Crystal	Space group	Case	Functional	Remark	Result
aminated m-HfO2(001) with 3.8 bridging NH2/nm² and 3.8 bridging OH/nm²	-	C atom (bonded to H, N and C; one of 2 alike) of intact adsorbed pyridine, coverage = 0.95/nm2	HSE06 ΔSCF on r2SCAN+rVV10 geometries	not checked against measurements; the surface is metastable, as it has a lower form; less sure, as electrons probably drifted into a level that the hole pulls down	core-level C 1s binding-energy shift relative to C bonded to H, N and C in gaseous pyridine -0.68 eV
dehydrated amorphous SiO2 surface exposing strained silicon atoms and bearing 1.4 free OH groups per square nanometer	-	C atom (in C3H8N; bonded to 3 H and N; one of 2 alike) of reacted Hf(NEtMe)4 (split into C6H16HfN2 (on O and Si) and 2 × C3H8N (on Si)), coverage = 0.69/nm2	PBEsol ΔSCF on r2SCAN+rVV10 geometries	not checked against measurements; one small patch, and a learned potential made the glass; the surface is metastable, as it has a lower form; other products may be lower	C 1s CLS referenced to C bonded to 3 H and N in free Hf(NMeEt)4, average of 4 like atoms 0.09 eV
clean Cu(111)	-	C atom (bonded to 3 H and C; one of 6 alike) of intact adsorbed SiH2(NHtBu)2, coverage = 0.67/nm2	PBEsol ΔSCF on r2SCAN+rVV10 geometries	not checked against measurements; the hole is probably overscreened in this small cell; a charge-transfer final state, so the main line may lie higher	core-level C 1s binding-energy shift (relative to C bonded to 3 H and C in gaseous SiH2(NHtBu)2, after adding the adsorbate-free surface's work function) 0.13 eV
4H-SiC	P63mc	As on Si's site next to Mg on Si's site, 4H polytype, charge -1, on the Si site with 4 C at 1.88 to 1.89 Å, atom: C with 2 Si at 1.83 to 1.84 Å, 1 As at 1.85 Å and 1 Mg at 2.09 Å, 1.8 Å from the defect	PBEsol ΔSCF on r2SCAN geometries	such values missed their lab check	C 1s core-level shift relative to the same site in the perfect crystal -0.76 eV; C 1s BE shift referenced to the mean over C sites in the pristine host -0.79 eV